Eliashberg theory (on r²SCAN's linear response, with PBEsol's spin-orbit correction) gives Ti3PbC2 in P63/mmc a Sommerfeld coefficient γ in r2SCAN, with any correction for spin-orbit coupling of 6.23 mJ/(mol K²), a superconducting temperature by anisotropic Eliashberg theory in r2SCAN, with any correction for spin-orbit coupling of 0.0 K, an electron-phonon coupling λ of 0.24, a superconducting temperature by isotropic Eliashberg theory in r2SCAN, with any correction for spin-orbit coupling of 0.0 K, a product of λ and the phonons' mean square energy in r2SCAN, with any correction for spin-orbit coupling of 447 meV² and a logarithmic mean energy of the phonons that couple of 30.7 meV. Eliashberg theory (on r²SCAN's linear response, with PBEsol's spin-orbit correction) predicts that Sc₂SbI₂ in R3̄m, no. 166 has a Sommerfeld coefficient γ in r2SCAN, with any correction for spin-orbit coupling of 5.48 mJ/(mol K²), a superconducting temperature by anisotropic Eliashberg theory in r2SCAN, with any correction for spin-orbit coupling of 0.0 K, an electron-phonon coupling λ of 0.18, a superconducting temperature by isotropic Eliashberg theory of 0.0 K, a product of λ and the phonons' mean square energy in r2SCAN, with any correction for spin-orbit coupling of 65 meV² and a logarithmic mean energy of the phonons that couple in r2SCAN, with any correction for spin-orbit coupling of 15.4 meV. r²SCAN with the coupling to phonons gives Ba2Zn3In5 in Ibam a Sommerfeld coefficient γ in r2SCAN, with any correction for spin-orbit coupling of 13.71 mJ/(mol K²). r²SCAN with the coupling to phonons gives Sr2ZnGeSi2 in Pmm2 (spin-orbit: if heavy) a Sommerfeld coefficient γ in r2SCAN, with any correction for spin-orbit coupling of 7.54 mJ/(mol K²). Eliashberg theory (on r²SCAN's linear response, with PBEsol's spin-orbit correction) gives Ta₄CN in C2/m, no. 12 a Sommerfeld coefficient γ in r2SCAN, with any correction for spin-orbit coupling of 8.07 mJ/(mol K²), a superconducting temperature by anisotropic Eliashberg theory in r2SCAN, with any correction for spin-orbit coupling of 1.6 K, an electron-phonon coupling λ of 0.49, a superconducting temperature by isotropic Eliashberg theory of 1.3 K, a London penetration depth without defects in r2SCAN, with any correction for spin-orbit coupling of 45 nm and a coherence length without defects in r2SCAN, with any correction for spin-orbit coupling of 430 nm. Eliashberg theory (on r²SCAN's linear response, with PBEsol's spin-orbit correction) predicts that Ge₂Te₃ in P3̄m1, no. 164 has a Sommerfeld coefficient γ in r2SCAN, with any correction for spin-orbit coupling of 9.97 mJ/(mol K²), a superconducting temperature by anisotropic Eliashberg theory in r2SCAN, with any correction for spin-orbit coupling of 3.0 K, an electron-phonon coupling λ of 0.78, a superconducting temperature by isotropic Eliashberg theory of 3.0 K, a spread of the superconducting gap over the Fermi surface in r2SCAN, with any correction for spin-orbit coupling of 21 % and a London penetration depth without defects in r2SCAN, with any correction for spin-orbit coupling of 61 nm. Eliashberg theory (on r²SCAN's linear response, with PBEsol's spin-orbit correction) gives Ta₅W in C2/m, no. 12 a Sommerfeld coefficient γ in r2SCAN, with any correction for spin-orbit coupling of 25.44 mJ/(mol K²), a superconducting temperature by anisotropic Eliashberg theory in r2SCAN, with any correction for spin-orbit coupling of 4.3 K, an electron-phonon coupling λ of 0.72, a superconducting temperature by isotropic Eliashberg theory of 4.1 K, a spread of the superconducting gap over the Fermi surface in r2SCAN, with any correction for spin-orbit coupling of 36 % and a London penetration depth without defects of 38 nm. r²SCAN with the coupling to phonons gives Sr2CuGeSi2 in Fmmm a Sommerfeld coefficient γ in r2SCAN, with any correction for spin-orbit coupling of 1.94 mJ/(mol K²). r²SCAN with the coupling to phonons predicts that ScIn₂Se₄ in R3̄m, no. 166 has a Sommerfeld coefficient γ in r2SCAN, with any correction for spin-orbit coupling of 21.15 mJ/(mol K²). r²SCAN with the coupling to phonons gives Sc₄Pd₃Cu in P4/mmm, no. 123 a Sommerfeld coefficient γ in r2SCAN, with any correction for spin-orbit coupling of 14.80 mJ/(mol K²). r²SCAN with the coupling to phonons predicts that famatinite-type Cu₃AsSe₄ has a Sommerfeld coefficient γ in r2SCAN, with any correction for spin-orbit coupling of 5.35 mJ/(mol K²). r²SCAN with the coupling to phonons gives anti-CdI2-type Ti₂O in P3̄m1, no. 164 a Sommerfeld coefficient γ in r2SCAN, with any correction for spin-orbit coupling of 2.72 mJ/(mol K²).